Calculated properties

Si2Te (Cmcm), at 2 GPa by r²SCAN+rVV10 -> lattice constant a 3.933 Å, lattice constant b 19.75 Å, lattice constant c 3.809 Å, density 4.125 g/cm³, mean distance to the nearest neighbour 2.402 Å, shortest distance from Te to its first shell of neighbours 2.515 Å
AlAsSiSe (#156), +2% uniaxial strain along [11-20], other dimensions held by optB88-vdW -> calculated band gap 0.86 eV
NaAuF2 (#11) by DFT (r2SCAN) -> formation energy -1.74 eV/atom
SnSe2O6 (#14), +1.2% biaxial strain in the (100) plane by SevenNet-l3i5 (machine-learned potential) -> lowest optical phonon at the zone centre (negative if imaginary) 23.00 cm⁻¹
Rb4NaH5 (R-3m) by DFT (r2SCAN) (remark: without LO-TO splitting) -> highest zone-center phonon frequency 795 cm-1
2H-copper aluminum dioxide, at 12 GPa by DD-RSH-CAM -> calculated smallest direct gap 4.953 eV
La2AsSe (#123) by r²SCAN+D3(BJ) -> formation energy -2.11 eV/atom
Lu2ZrN3 (#164) by DFT-PBEsol -> density of states within about 0.4 eV of the Fermi level 0.178 states/eV per atom, highest zone-centre vibration of the computed cell 574.4 cm⁻¹
Sn3SeTe2 (#71) by DFT (r2SCAN) -> formation energy -0.30 eV/atom
Ge3SbGaTe6 (#160) by hybrid DFT (HSE06) -> density of states within about 0.4 eV of the Fermi level 0.261 states/eV per atom
SrCdS2O8 (#164) by hybrid DFT (HSE06) -> calculated smallest direct gap 6.099 eV
SnHfO4 (Pmn21) by DD-RSH-CAM -> calculated smallest direct gap 5.442 eV
ZrTi2Si2 (P4/mbm) by r²SCAN+SOC -> density of states within about 0.2 eV of the Fermi level 0.737 states/eV per atom
Mo6AgNi (#200) by MACE-MPA-0 (machine-learned potential) -> formation energy 0.21 eV/atom
Ti2SnN (#166) by MS-PBEl -> density of states within about 0.2 eV of the Fermi level 0.742 states/eV per atom, mean Fermi velocity 3.734 10⁵ m/s
Ba3SrNb2O9 (#164) by hybrid DFT (HSE06) -> calculated band gap 4.55 eV